At the r2SCAN level, a (010) slab of AuV in P2₁/m (6.9 Å film) shows a work function of 4.18 eV.
At the PBEsol level, Fe3Al in Fm-3m shows a lattice constant a of 5.658 Å. Experiment gives Fe3Al (Fm-3m) a = 5.792 Å (BiF3 type (D03)).
According to PBEsol, a neutral Ge vacancy (site 6 of 8) in ordered Sn₀.₂Ge₀.₈ in Cm (30-atom cell, Ge-rich) has a formation energy of 1.67 eV.
According to PBEsol, a (112̄0) slab of RhNaS₂ in P3̄m1 (9.0 Å film) has a surface energy of 1.11 J/m².
At the HSE06 level, In incorporated on the Zn sublattice in Zn₂Ru₂YC in P4/mmm (12.5% In) shows a density of states within about 0.4 eV of the Fermi level of 0.303 states/eV per atom.
At the r2SCAN level, Sb substituting for Sn (site 4 of 4) in Au2InSn3 in P-6m2 (1 in 18) (remark: doubtful) shows a substitution energy of 0.19 eV.
According to PET-OMat-S (machine-learned potential), a neutral Sb vacancy in PtSbS in P2₁3 (24-atom cell, from the pure elements) has a formation energy of 1.57 eV.
At the HISS level, the (0001) surface of Nb3W in R-3m (3.7 Å film) shows a density of states within about 0.2 eV of the Fermi level of 0.733 states/eV per atom.
According to r2SCAN+SOC, a neutral Pt vacancy (site 2 of 2) in Ca4Pt3 in R-3m (28-atom cell, Pt-rich) (remark: doubtful: it includes the strain energy of another functional's geometry) has a formation energy of 2.04 eV.
At the MACE-MPA-0+D3(BJ) (machine-learned potential) level, Ta₄PbCd₃O₁₄ in R3̄m shows a transverse speed of sound in a polycrystal of 3.173 km/s and an elastic Debye temperature of 444.2 K.
At the PBEsol level, YNi2Zn3 in P6/mmm shows a density of states within about 0.4 eV of the Fermi level of 0.595 states/eV per atom.
At the PBEsol level, InAg₂Au in P3̄m1 shows a lowest optical phonon at the zone centre (negative if imaginary) of 48.81 cm⁻¹.
At the r2SCAN+rVV10 level, MoZrTi₂S₈ in C2/m shows a volume of 20.0 Å³ per atom.
According to r2SCAN, the (001) surface of IrSb2 in P21/c (9.1 Å film) has a work function of 4.66 eV.
According to BEEF-vdW, stannite-type CoCu₂GeS₄ (remark: not the ground state) has a calculated gap between filled and empty levels of 0.000 eV.
According to r2SCAN+rVV10, Rh2ZnIn5 in P42/m has a volume of 21.2 Å³ per atom.
At the PET-OMAD-S (machine-learned potential) level, As incorporated on the Se sublattice in ordered PbSe₀.₅S₀.₅ in P4/mmm (under +0.75% of biaxial strain in the (001) plane, 1 in 8) shows a substitution energy of 1.26 eV.
At the r2SCAN level, CuAgNi₆ in P1̄ shows a lattice constant a of 3.568 Å, a lattice constant b of 4.369 Å, a lattice constant c of 6.720 Å, a density of 9.497 g/cm³, a mean distance to the nearest neighbour of 2.458 Å and a mean distance from Ag to its 12 nearest neighbours of 2.574 Å.
At the MACE-MPA-0 (machine-learned potential) level, Pt₄Co₅ in I4/mmm shows a formation energy of -0.09 eV per atom.
According to PBEsol, PdCoZr₄ in P4/mcc (remark: without LO-TO splitting) has a highest zone-center phonon frequency of 230 cm⁻¹.
At the HSE06 level, Mg2TiGeN4 in Pmn21 shows a calculated band gap of 4.03 eV.
According to r2SCAN+D3(BJ)-ATM, Ga incorporated on the Pt sublattice (site 2 of 3) in tetragonal AlPt₃ in P4/mbm (1 in 24) has a density of states within about 0.4 eV of the Fermi level of 0.412 states/eV per atom.
According to r2SCAN+D3(BJ), the (11-20) surface of Sc5C in R-3m (4.9 Å film) has a work function of 3.15 eV.
According to HSE06, P incorporated on the Ge sublattice (site 9 of 12) in ordered Sn₀.₀₆₂₅Ge₀.₇₅Si₀.₁₈₇₅ in Pm (1 in 24) has a calculated gap between filled and empty levels of 0.000 eV.